Bi2Te2Se (space group P2_1/m, #11), (1 0 0) facet, t_film = 12.3 Å
functional: HSE06
E_vac − E_VBM: 5.36 eV

magnesium zinc sulfide MgZnS2 (space group Pnma, #62), (0 1 0) facet, t_film = 3.7 Å
functional: r2SCAN
remark: doubtful: the cells may differ in a second way, such as a distortion that only some of them made, so their differences needn't come from the stated change
E_vac − E_VBM: 6.69 eV

SrMgZn2F8 (space group Cmmm), (010) surface, 3.5 Å film
functional: HSEsol
E_vac − E_VBM: 8.29 eV

Y2CF2, (11-20) thin film, approximately 7 Å thick, indexed in the ordered unit cell, with Lu on the outermost Y sites
functional: PBEsol
E_vac − E_VBM: 3.40 eV

Ga3PAs2, (010) thin film, ~10 Å thick ({10-10} of the parent hexagonal lattice), outermost As replaced by Sb
functional: PBEsol+D3(BJ)
E_vac − E_VBM: 3.87 eV

CaAlSiN3 (space group P2_1, #4), (1 0 0) facet, t_film = 14.7 Å
functional: r2SCAN
E_vac − E_VBM: 3.75 eV

Cs2PtF4Cl2 (space group I4/mmm), (100) surface, 13.9 Å film
functional: HSE12
E_vac − E_VBM: 8.18 eV

MgSiO3 post-perovskite (space group Cmcm, #63), (1 1 0) facet, t_film = 7.7 Å
functional: HSE06
E_vac − E_VBM: 6.99 eV